DFT results

A surface Ru atom (bonded to 9 Ru, and to 2 C of the adsorbate; 0.1 Å above the adsorbate-free surface's top heavy atom; one of 2 alike) beside intact adsorbed RuCp2 on bare Ru(0001) surface (coverage 0.99 per nm²) was studied in PBEsol ΔSCF on r2SCAN+rVV10 geometries (remark: its lab check passed, but had no case like this; partly dissociated, with a bond stretched by over 18%), where its E<sub>B</sub>(Ru 3d5/2) (E<sub>F</sub> = 0, calibrated to one experimental line) equals 279.75 eV and its Ru 3d5/2 core-level shift with respect to the substrate line equals -0.25 eV.